Calculated properties

Task: estimate the HSE06 result for Cu incorporated on the Zn sublattice complexed with N incorporated on the O sublattice in wurtzite zinc oxide (charge -1, spin 1/2, about C3v symmetry, nucleus: Zn with 1 N at 1.92 Å and 3 O at 2.01 to 2.03 Å, 3.09 Å from the atom with the most spin, mean of 3 alike) (remark: the isotropic part lacks core polarization).
Answer: a_iso(⁶⁷Zn) -5.46 MHz and ⁶⁷Zn anisotropic hyperfine constant b (A∥ = a + 2b) -0.79 MHz

Q: What does r2SCAN+rVV10 give for a C atom (bonded to H and 2 C; one of 5 alike) of intact adsorbed aniline on hydroxyl-covered α-Al2O3(0001) bearing 5.1 bridging and 5.1 terminal OH per nm² (coverage 0.73 per nm²) (remark: at best metastable, as a reacted form is lower; a bond of the surface opens)?
A: The bond length d(C-H) is 1.08 Å, the bonded C–C distance is 1.39 Å and the z coordinate relative to the highest non-hydrogen atom of the slab without adsorbate is 2.6 Å.

Q: What does ωB97M-V/SMD//B3LYP-D4 give for the reaction of Zr(OH)2F–OZr(OH)3 (model compound for ZrO2) with HF and the H3O⁺ ion that cleaves the Zr–O linkage in water (3 further explicit waters, etchant at 1 mol/L, its parts already together, a path on which the metal first binds the new group) (remark: this method missed its lab check; includes the metal's uptake of water; the metal may hold too few waters; forms with a further bridge, which can be much lower, were left out)?
A: The relative free energy of the product complex (PC) at 25 °C, with the sum of the isolated reactants set to zero is -164.7 kJ mol⁻¹.

Task: estimate the optB88-vdW//rev-vdW-DF2 result for SiFN(CH3)2* scission to SiN(CH3)2* + F* on Si-terminated ZrSi2 (021) (axis convention c < a < b) (remark: not checked against measurements).
Answer: reaction energy E_rxn, non-interacting separate adsorbates -0.25 eV

Task: estimate the PBEsol on r2SCAN geometries result for the recoil ejection of Cl from the surface of initially bare cubic TaN(100), then modified (added Cl: 5.2 per nm²) (kick along the outward normal to the Cl atom, which has 1 Cl-Ta bond to the surface and is outermost, 0.77 nm² cell at 0 K) (remark: not checked against measurements).
Answer: unrelaxed removal energy of neutral Cl (all atoms fixed) 4.47 eV

Q: What does binary-encounter-Bethe (BEB) theory on G0W0 levels//ωB97X-D3(BJ) give for gaseous InHI (name: hydridoiodoindium) (remark: not checked against measurements)?
A: The kiz (Maxwellian, Te = 2 eV) is 8.1e-16 m³/s, the kiz (Maxwellian, Te = 3 eV) is 5.1e-15 m³/s, the kiz (Maxwellian, Te = 5 eV) is 2.5e-14 m³/s and the kiz (Maxwellian, Te = 10 eV) is 1e-13 m³/s.

Task: estimate the binary-encounter-Bethe (BEB) theory on G0W0 levels//ωB97X-D3(BJ) result for gaseous TiI4 (name: titanium tetraiodide) (remark: not checked against measurements).
Answer: kiz (Maxwellian, Te = 2 eV) 1.4e-15 m³/s, kiz (Maxwellian, Te = 3 eV) 9.9e-15 m³/s, kiz (Maxwellian, Te = 5 eV) 5.5e-14 m³/s and kiz (Maxwellian, Te = 10 eV) 2.3e-13 m³/s

Q: What does r2SCAN on r2SCAN+rVV10 geometries give for a surface O atom (bonded to Si, and to Fe of the adsorbate; accepting an H bond from O; 0.5 Å below the adsorbate-free surface's top heavy atom) beside the adsorbed product of the step O-Fe(C5H5)* + O3 → O-Fe(C5H5O3)* (earlier: FeCp2 binds at O-H and loses Cp as CpH) on (101) face of alpha-cristobalite SiO2 carrying 4.9 hydroxyls per square nanometre as single silanols (coverage 0.61 per nm²) (remark: the product may have lower forms; less sure, as electrons probably drifted into a level that the hole pulls down)?
A: The Bader charge of O with the core hole (hole charge included) is -0.86 e.